Simulation summary

compound; system; theory; result
Al(iPr-amd)(CH3)2 adsorbed on Cu(111); iPr-amd: N,N'-diisopropylacetamidinate; rev-vdW-DF2; "longest Al-C bond length within the adsorbate 2.37 Å; longest C-C bond length within the adsorbate 1.53 Å; Al-N bond length within the adsorbate 1.94 Å; longest C-N bond length within the adsorbate 1.45 Å"
AlH(CH3)2Cl surface species on an Al3Ti(110) slab with aluminum termination; -; rev-vdW-DF2; "longest Al-C bond length within the adsorbate 2.12 Å; Al-Cl bond length within the adsorbate 2.37 Å; Al-H bond length within the adsorbate 1.83 Å"
Al(CH3CH(CH2)CH3)2(iPr-amd) adsorbed on Al-terminated θ-CuAl2(001); iPr-amd: N,N'-diisopropylacetamidinate; rev-vdW-DF2; "longest Al-C bond length within the adsorbate 2.37 Å; longest C-C bond length within the adsorbate 1.54 Å; Al-N bond length within the adsorbate 1.95 Å; longest C-N bond length within the adsorbate 1.46 Å"